DFT results

Calculations on a C atom (in a molecule with no bond to the surface; bonded to 2 H, O and C) of intact adsorbed EtOH on OH-terminated α-cristobalite SiO2(101) bearing 4.9 single Si–OH groups per square nanometer (θ = 0.61 nm⁻²) with HSE06 ΔSCF on r2SCAN+rVV10 geometries (remark: its lab check passed, but had no case like this) yield a binding energy Eb of the carbon 1s level with respect to the vacuum level of the surface without adsorbates (calibrated to one measured line) of 292.64 eV.